{"compound": "amorphous In-Ga-Zn oxide (In:Ga:Zn = 5:1:3)", "system": "interstitial H (charge -1; with two electrons trapped on metals)", "method": "DFT (r2SCAN)", "remark": "not checked against measurements; a learned potential made the glass; with the core hole its sign may differ; most sites may ionize in a larger cell; some sites aren't minima in HSE06; most sites include a lasting rearrangement of the glass; most sites are probably less stable than at charge +1", "scatter (1σ) of the initial-state O 1s binding-energy shift (among 26 sites, each averaged over the O other than a hydroxyl's within 4 Å of the defect, relative to the same atoms without it) [eV]": 0.09}
{"compound": "low-density a-InGaZnO4 (ρ = 5.24 g/cm³)", "system": "interstitial H (charge -1)", "method": "DFT (r2SCAN)", "remark": "not checked against measurements; a learned potential made the glass; with the core hole its sign may differ; some sites aren't minima in HSE06; some sites include a lasting rearrangement of the glass; most sites probably have a lower form", "scatter (1σ) of the initial-state O 1s binding-energy shift (among 32 sites, each averaged over the O within 4 Å of the defect, relative to the same atoms without it) [eV]": 0.11}
{"compound": "amorphous In-Ga-O with In:Ga = 1:5", "system": "O vacancy (charge +2)", "method": "DFT (r2SCAN)", "remark": "not checked against measurements; a learned potential made the glass; with the core hole its sign may differ; some sites aren't minima in HSE06; most sites include a lasting rearrangement of the glass", "scatter (1σ) of the initial-state O 1s binding-energy shift (among 38 sites, each averaged over the O within 4 Å of the defect, relative to the same atoms without it) [eV]": 0.20}
{"compound": "amorphous Ga2O3", "system": "interstitial H (charge -1; with two electrons trapped on metals)", "method": "DFT (r2SCAN)", "remark": "not checked against measurements; a learned potential made the glass; with the core hole its sign may differ; some sites may ionize in a larger cell; most sites include a lasting rearrangement of the glass", "scatter (1σ) of the initial-state O 1s binding-energy shift (among 34 sites, each averaged over the O other than a hydroxyl's within 4 Å of the defect, relative to the same atoms without it) [eV]": 0.10}
{"compound": "amorphous mixed oxide of indium, gallium and zinc in the atomic proportions 2:1:2", "system": "O vacancy holding one H (charge -1; with two electrons trapped on metals)", "method": "DFT (r2SCAN)", "remark": "not checked against measurements; a learned potential made the glass; with the core hole its sign may differ; most sites may ionize in a larger cell; some sites aren't minima in HSE06; some sites include a lasting rearrangement of the glass; most sites are probably less stable than at charge +1", "scatter (1σ) of the initial-state O 1s binding-energy shift (among 25 sites, each averaged over the O within 4 Å of the defect, relative to the same atoms without it) [eV]": 0.09}